[r2SCAN+rVV10//rev-vdW-DF2] decomposition of adsorbed RuH(PF2)2(PF3)2 to adsorbed RuH(PF2)(PF3)2 and adsorbed PF2 on the Ru(0001) surface (remark: this method puts whole depositions too far uphill; a bond is so stretched that an adsorbate may be little more than its pieces): reaction energy for separately adsorbed reactants and products = -0.06 eV
[LAK] N replacing O in the TaN(001) / a-Al2O3 / TaN(001) stack with 4.8 O atoms per nm² in excess, 2.1 Å from the outermost electrode layer at interface 1, site with 2 Al + 1 Ta nearest neighbours, areal density 8.0×10¹³ cm⁻² (remark: one site in one model; not checked against measurements): defect formation energy, E_F set by the metal electrode, μ from the total energies of the N2 and O2 molecules = 3.18 eV
[r2SCAN+rVV10] atomic Cl adsorbed on 4H-SiC(000-1), with one H on each top C atom, at an adsorbate coverage of 1.02 per square nanometre (remark: not checked against measurements; the gap nearly closes, so it's sensitive to the cell and method): energy of adsorption, negative when adsorption is favorable = -1.06 eV, E_ad referenced to 0.5 Cl2 = 0.25 eV
[ωB97M-V/SMD//B3LYP-D4] aqueous cleavage of the Si-O bond of Si(CH2SiH3)(OH)2-OSiH3 (a cluster model of a low-k film or a silane's monolayer) by water, +3 explicit H2O, pure H2O, associative (remark: this method missed its lab check; in ωB97M-V/SMD it lies below a neighboring minimum, so is no barrier from that side): free energy of TS1 with respect to the isolated reactants at 25 °C (Si–O formation with 2 H transfers) = 100.2 kJ/mol, G(TS2) − G(separated reactants) for Si–O bond breaking with H transfer at 25 °C = 96.0 kJ/mol
[transition-state theory with Eckart tunneling on ωB97M-V//ωB97X-D3(BJ)] the gas-phase ligand exchange TiI4 + Al(C2H5)3 → Ti(C2H5)I3 + Al(C2H5)2I (remark: not checked against measurements; overstated, as the saddle lies below the reactants): log₁₀[k_∞(100 °C)/(cm³ molec⁻¹ s⁻¹)] = -14.7, log₁₀[k_∞(200 °C)/(cm³ molec⁻¹ s⁻¹)] = -14.9, log₁₀[k_∞(300 °C)/(cm³ molec⁻¹ s⁻¹)] = -15.0, log₁₀[k_∞(400 °C)/(cm³ molec⁻¹ s⁻¹)] = -15.1
[RPBE + defect scattering theory] W in No. 229, V_W center (remark: spin-orbit coupling would change it): specific residual resistivity (dilute limit) = 12.4 μΩ cm per at.%
[r2SCAN+rVV10 with HSE06 band edges] 2H-WSe2 in P63/mmc, Au on W's site (remark: such peaks were too low in GaN): luminescence peak if a centre of charge -1 captures a hole radiatively = 0.82 eV
[transition-state theory on r2SCAN+rVV10] hydroxylated m-ZrO2(-111) with 4.5 bridging OH/nm², reaction O-H* + Si(nPr)(OMe)3 → O-Si(nPr)(OMe)2* + MeOH (Si(nPr)(OMe)3 = trimethoxy(propyl)silane), 1.33 nm² surface unit cell, gas-phase pressure of 10 Pa (remark: not checked against measurements): Arrhenius activation energy for desorption of the gaseous product at 250 °C = 0.81 eV, log10(ν_des / s⁻¹) of the gaseous product at 250 °C = 16.7, log10(k_des/s⁻¹) of the gaseous product at 250 °C = 8.9
[unimolecular rate theory on CCSD(T)//PBE0-D3(BJ)] gaseous cyclo[CH2CH2CH2CHCH], 10 Pa partial pressure, N2 buffer gas at 100 Pa (remark: the same calculation in ωB97M-V missed its lab check on main-group rates; faster routes may be missing): log10 of the total rate of unimolecular breakdown in one step, in s⁻¹, at 100 °C = -21.9, log10 of the total rate of unimolecular breakdown in one step, in s⁻¹, at 200 °C = -14.6, log10 of the total rate of unimolecular breakdown in one step, in s⁻¹, at 300 °C = -9.8, log10 of the total rate of unimolecular breakdown in one step, in s⁻¹, at 400 °C = -6.4, T_dec (total one-step unimolecular decomposition rate = 0.01 s⁻¹) = 595 °C
[harmonic transition-state theory on optB88-vdW//rev-vdW-DF2] cyclo[C(CHCH)CHCHCHCH]_ads → cyclo[C(CHC)CHCHCHCH]_ads + H_ads at the nickel (111) surface (remark: the same calculation in rev-vdW-DF2 missed its lab check on barriers): log10 of the forward rate constant in s⁻¹ at 200 °C = 7.7, log10 of the forward rate constant in s⁻¹ at 300 °C = 8.7, log10 of the forward rate constant in s⁻¹ at 400 °C = 9.4, 300 °C reverse rate constant per site at unit coverages, log10(k/s⁻¹) = 8.0
[PBEsol on HSE06 geometries] ZnO, V_Zn center, charge +1, spin 3/2, about C3v symmetry, nucleus: Zn with 4 O at 1.96 to 1.98 Å, 3.58 Å from the atom with the most spin, mean of 3 alike (remark: the isotropic part lacks core polarization): a_iso(⁶⁷Zn) = -1.47 MHz, axial component (A∥ − A_iso)/2 of the ⁶⁷Zn hyperfine tensor = 0.10 MHz
[ωB97M-V//r2SCAN+rVV10] non-crystalline AlF3, ligand transfer F* + HCl → Cl* + HF, which hands Cl to a top Al atom (originally bonded to 5 F), 1.39 nm² surface cell (remark: r2SCAN+rVV10 missed its lab check on barriers; a higher saddle may lie on the way; one site of one small amorphous model; the barrier may be largely the molecule's release from another site): ΔE‡ relative to the adsorbed state = 1.03 eV, relative energy of the transition state, with the separated reactants as zero = 0.27 eV, reverse activation energy from the adsorbed products = 0.16 eV, E_a,overall (largest rise from any state to a later one, incl. desorption) = 1.06 eV
[a collision-limit estimate on CCSD(T)//PBE0-D3(BJ)] the gas-phase reaction InCl2(NHMe) → InCl2 + NHMe (remark: not checked against measurements): log10 of an upper bound on the high-pressure rate constant in s⁻¹ at 200 °C = -9.9, log10 of an upper bound on the high-pressure rate constant in s⁻¹ at 300 °C = -4.8, log10 of an upper bound on the high-pressure rate constant in s⁻¹ at 400 °C = -1.3
[LAK on r2SCAN geometries] P-4m2 Si3Ge with 7.5×10²⁰ Al atoms/cm³ occupying 6.25% of the Ge positions, ordered alloy, periodically repeated neutral dopants, lattice constants fixed at the undoped r2SCAN values, no SOC (remark: not checked against measurements): hole Fermi energy E_v − E_F of the undoped host at equal hole density in the rigid-band approximation = 0.279 eV, rigid-band DOS at E_F of the host at the same p-type carrier concentration = 4.5e+21 per eV per cm³
[one-shot HSE06 on r2SCAN+rVV10 orbitals and geometries] substrate-free TiO2 film (tetragonal rutile, P42/mnm) with (101) orientation and 6 layers of cations, 2×1 cell, with 1 × (O replaced by 2 F) on each face per 50 Å² cell (remark: not checked against measurements; the k-mesh can miss a band edge): VBM depth below the mean vacuum level of the two faces = 8.43 eV
[DD-r2SCAN] Si, Ag_Si center, total magnetic moment 2 μB for q = +1 and 1 μB for q = 0 (remark: the spin is unsure; from an extrapolated curve; such barriers missed their lab check, and real ones can be far lower): E_b,n (classical, CC diagram, q = +1 before capture) = 1.95 eV
[r2SCAN+rVV10//rev-vdW-DF2] the reaction Rh(Me-amd)* → Rh* + Me-amd* on Rh(111), Me-amd: N,N'-dimethylacetamidinate (remark: the same calculation in rev-vdW-DF2 missed its lab check; the saddle has no imaginary mode on a rigid slab; the slab's lower magnetic state isn't used): activation barrier relative to the adsorbed reactant = 0.14 eV
[r2SCAN + Landauer transport] Mn at the Σ27 (115)[1-10] symmetric tilt grain boundary in fcc Cu, Cu-site substitution, solute areal density 3.01 nm⁻² (remark: this method missed its lab check on pure metals' clean boundaries; may depend on the cell's size; what a magnetic solute adds depends strongly on the functional; may not be converged; the boundary changed form in its last relaxation): spin-up areal resistance = 0.258 fΩ m², spin-down areal resistance = 0.558 fΩ m²
[detailed balance with unit sticking on optB88-vdW//rev-vdW-DF2] SiBrI3 adsorbed on Si-terminated TiSi(210) (axes b < c < a) (remark: the same calculation in rev-vdW-DF2 missed its lab check on binding energies; an adsorbate has partly split; some starts fell apart, so it may be short-lived): lg(k_des/s⁻¹) at T = 200 °C = -9.3, lg(k_des/s⁻¹) at T = 300 °C = -4.8, lg(k_des/s⁻¹) at T = 400 °C = -1.7
[ωB97M-V without VV10//ωB97X-D3(BJ)] gaseous GeF3(NH2), name: aminotrifluorogermane (remark: not checked against measurements): static isotropic electronic polarizability α_iso = 5.41 Å³
[RPA on r2SCAN's orbitals] an extra Li atom in organosilicate glass (SiCOH) with CH2 as a quarter of its bridges, charge +1, mean over cells (remark: not checked against measurements; the glass is a bond-switching model; from 1 of 3 cells): Δ(migration barrier) vs r2SCAN, 10 Å from the lowest-energy site = 0.03 eV
[HSE06 on r2SCAN geometries] In-Zn-O in the amorphous phase (In:Zn at. ratio 1:3), Zn atom (neighbours O at 2.06, 2.06, 2.07, 2.11 and 2.12 Å; H at 2.13 Å; nearest metal Zn at 2.77 Å; 2.13 Å from the defect) at interstitial H (charge 0; as H on metal; nearest metals Zn at 1.7 Å, Zn at 2.1 Å, Zn at 2.8 Å, Zn at 3.0 Å and Zn at 3.1 Å) (remark: a learned potential made the glass; the structure isn't a minimum in HSE06; the isotropic part lacks core polarization; this form is never the stable one in HSE06): ⁶⁷Zn Fermi contact coupling constant = -20.4 MHz, principal ⁶⁷Zn HFCC (smallest in magnitude) = -17.2 MHz, ⁶⁷Zn hyperfine coupling A_yy (intermediate-magnitude principal value) = -21.0 MHz, principal ⁶⁷Zn hyperfine coupling constant of largest magnitude = -22.9 MHz
[HSE06 ΔSCF] relaxed Si0.5Ge0.5(001) capped with SiO2, O atom (bonded to 2 Si at 1.62 to 1.64 Å with an angle of 148°; 0.4 Å into the Si0.5Ge0.5 from the interface) in a stack (remark: atoms' shifts narrowly missed their lab check; one small model of the interface; the alloy is an ordered stand-in; includes this model's interface dipole): O 1s CLS vs. mean BE inside a-SiO2 = -1.43 eV
[r2SCAN+rVV10] clean α-Al2O3(0001) surface with an adsorbed W_3 cluster, lowest in energy among the heaped or upright isomers: shortest W-W bond length in the cluster = 2.26 Å, d_min to surface O = 2.09 Å, Q_Bader of the cluster = 0.10 e, Hirshfeld-partitioned net spin moment on the supported cluster = 0.1 μB, E_adh (vs. isolated cluster at its as-adsorbed geometry, positive if bound) = 5.24 eV
[r2SCAN on r2SCAN+rVV10 geometries] a free-standing (-101) film of 8 cation layers cut from monoclinic (P21/c) HfO2, at -1.5% biaxial strain, bare (remark: not checked against measurements): surface energy per unit area (mean of both faces, relative to the equally strained crystal) = 1.60 J/m^2, energy with respect to strain-free monoclinic bulk (P21/c) = 440.6 meV per cation, energy of the bulk counterpart under the same strain above the strain-free bulk P21/c phase = 21.1 meV per cation, magnitude of the vacuum potential step across the slab = 0.00 eV
[r2SCAN+rVV10] wurtzite AlN with Lu on 16.7% of the cation sites, (0001) film at -1% biaxial strain, one quasi-random Al40Lu8N48 cell, uniform polarization reversal through the layered hexagonal structure: mean distance moved by the anions relative to the cations = 1.193 Å, effective anion charge averaged over the switching path = -2.96 e
[r2SCAN-D4//ωB97X-D3(BJ)] gas-phase electron-impact dissociative ionization HSCH2CH2SH + e⁻ → HSCH2CH2S⁺ (rearranged) + H + 2e⁻, parent molecule: 1,2-ethanedithiol (remark: not checked against measurements): thermochemical onset at 0 K = 10.10 eV
[optB88-vdW//rev-vdW-DF2] SiI3OCH(CH2N(CH3)2)(CH3) on NiSi(111) with mixed Ni–Si termination (remark: the same calculation in rev-vdW-DF2 missed its lab check): E_ad (negative = bound) = -1.93 eV, formation energy (against CH4(g), NH3(g), H2O(g), SiH4(g), HI(g) and H2(g)) = -0.47 eV
[r2SCAN+rVV10] Re on Hf's site beside a vacancy of S in free-standing monolayer 1T-HfS2 (remark: not checked against measurements): formation energy when neutral (from hcp Re, hcp Hf and α-S) = 7.95 eV
[r²SCAN] an O vacancy near the interface of amorphous HfO2 on amorphous InGa3Zn2O8, 0.2 Å into the amorphous HfO2 from interface 1, total charge +2, reaction: H in the O vacancy + H on a nearby anion → the vacancy + H2 (remark: one path at one site in one model; the products have a lower arrangement; not checked against measurements): E_TS − E_FS = 0.36 eV
[TASK on r2SCAN geometries] H-doped ZnO (P63mc, 2.78% of O sites substituted, 1.2×10²¹ cm⁻³), periodically repeated neutral impurity with 3m point symmetry, at the pure host's r2SCAN lattice constants, SOC not included (remark: not checked against measurements; another form is close in energy, and other methods may prefer it): free-electron count per dopant = 1
[r2SCAN + T-matrix and Boltzmann transport] C in No. 227, Nb_C center, q = +1, Nb relaxed off-site, no electron–phonon scattering, defect density 1e20 cm⁻³, T = 300 K, relaxation time approximation (remark: this method missed its lab check on dopants that give free carriers): phonon frequency at 50% thermal conductivity accumulation = 5.4 THz, phonon mean-free-path threshold below which 50% of heat conduction occurs = 340 nm